Computed values

compound, case, functional, remark, result
clean Ru(0001), "reaction RuO4 → RuO4* (between the inhibitors) at a full inhibitor layer of butanethiol (bound by BuSH → C4H9S* + ½ H2; 5.7 per nm²), 1.57 nm² cell", rev-vdW-DF2//r2SCAN+rVV10, "not checked against measurements; the adsorbed precursor is ionized, so this holds only at about one per cell; the inhibitors move aside, over an unknown barrier; the top may be a constrained point on the way into the layer", activation barrier from the adsorbed state 1.51 eV
Ge(110) surface covered with adsorbed hydrogen, "reaction SnH4(g) + H* → SnH3* + H2(g) (exchange with a surface group; the two bonds swap partners) at a surface Ge atom, 1.36 nm² cell", RPBE//r2SCAN+rVV10, not checked against measurements, activation energy from the adsorbed state 1.80 eV; ETS − E(separated reactants) 1.89 eV; overall kinetic barrier for reaction and desorption (largest cumulative climb between any state and a later one) 1.89 eV
otherwise clean silicon(001)-2×1 with one antimony atom bonded to the first atom as its dimer partner, "reaction Cl* + H* → HCl(g) (recombinative desorption) at neighbouring atoms of two dimers in one row (Si-Cl and Si-H), 2.36 nm² cell", RPBE//r2SCAN+rVV10, r2SCAN+rVV10 missed its lab check on barriers; the saddle may be that of another motion, forward activation energy 2.37 eV; reverse activation barrier with an intermediate as starting state 0.03 eV; overall kinetic barrier for reaction and desorption (largest cumulative climb between any state and a later one) 2.39 eV
H-terminated Si(001)-(2×1) stepped surface whose SB step edges are rebonded, "reaction H* + H* → H2(g) (recombinative desorption) at the two atoms of the upper terrace's last dimer (Si-H and Si-H), 4.73 nm² cell", HSE06-D3(BJ)//r2SCAN+rVV10 with a ωB97M-V cluster correction, r2SCAN+rVV10 missed its lab check on barriers; a bare dimer is flat rather than buckled in some state, forward activation energy 2.80 eV; reverse activation barrier measured from the adsorbed final state 0.60 eV
otherwise hydrogen-covered silicon (001)-(2×1) surface with SB steps in the rebonded configuration, "reaction SiH2Cl2(g) → SiH2Cl* + Cl* (dissociative adsorption; SiH2Cl goes to the Ge atom and Cl to the Si atom) at two neighbouring rebonded atoms at a step's foot (bare Si and bare Ge), 4.73 nm² cell", HSE06-D3(BJ)//r2SCAN+rVV10, r2SCAN+rVV10 missed its lab check on barriers; a barrierless path may exist, activation energy from the adsorbed state 0.04 eV; ETS − E(separated reactants) -0.58 eV; reverse activation barrier Ea(rev) 1.98 eV
hydroxylated anatase TiO2(001) (4.7 terminal OH nm⁻²), "reaction O-Ti(OiPr)3* + O3 → O-Ti(OiPr)2(OCMe2-OOOH)* (oxidant's insertion; following O-H* + Ti(OiPr)4 → O-Ti(OiPr)3* + iPrOH; the grafted Ti is bonded to one O and one OH of the surface), 1.28 nm² cell", HSE06-D3(BJ)//r2SCAN+rVV10, not checked against measurements; one determinant describes ozone poorly, "activation energy from the adsorbed state 0.09 eV; ETS − E(separated reactants) 0.07 eV; reverse activation barrier Ea(rev) 2.63 eV; ΔE‡_overall, largest rise from any state to a subsequent one 0.09 eV"
"hydroxylated bixbyite Y2O3(111), with 3.1 bridging OH per nm²", "reaction OH* + MeSO3H → O3SMe* + H2O (surface group's replacement), 1.94 nm² cell", r2SCAN+rVV10, not checked against measurements; a barrierless path may exist; a higher saddle may lie on the way; a lower path may exist; the product isn't quite the equation's; the saddle covers only a later part of the step; the saddle may be that of another motion, energy barrier measured from the start of the path 0.01 eV; ETS − E(separated reactants) -1.85 eV; reverse activation barrier measured from the adsorbed final state 0.81 eV; overall kinetic barrier for reaction and desorption (largest cumulative climb between any state and a later one) 1.09 eV
Cu2O(100) with 5.6 bridging OH/nm² (model of native copper oxide), "reaction [C4H9O3P]H* + Ru(EtCp)2 → [C4H9O3P]Ru(EtCp)* + EtCpH (Ru(EtCp)2 = bis(ethylcyclopentadienyl)ruthenium) at a full inhibitor layer of butylphosphonic acid (bound by BuPO3H2 + OH* → PC4H10O3* + H2O; 5.6 per nm²), 1.43 nm² cell", HSE06-D3(BJ)//r2SCAN+rVV10, "not checked against measurements; a surface atom is drawn up, over an unknown barrier; crowded by its periodic images; from a constrained structure, not a true saddle", activation barrier from the adsorbed state 8.73 eV